Calculated properties

Au2PdIn3Sn6 in Cm (-1.5% biaxial strain parallel to (100)) was studied in PET-OMAD-S (machine-learned potential), where its mean atomic volume equals 24.5 Å^3/atom.
Within PET-OMAD-S (machine-learned potential), Zn2AsBr in R3m (+2.25% uniaxial strain along [11-20]) (remark: without LO-TO splitting) is found to have a highest optical phonon frequency at Γ of 266 cm^-1.
Within PBE+D3(BJ), TaTiS3Te in P3m1 is found to have a mass per unit volume of 6.219 g/cm3, an average distance from each atom to its closest neighbor of 2.504 angstrom, a lattice parameter a of 3.389 angstrom, a unit cell dimension c of 12.15 angstrom and a ⟨d⟩ from the Ti site to its 6 NNs of 2.452 angstrom.
Within vdW-DF-cx, LiNbSe3 in R-3c (under an applied pressure of 4 GPa) is found to have an electronic density of states near the Fermi level (within about 0.2 eV) of 0.151 states/eV per atom.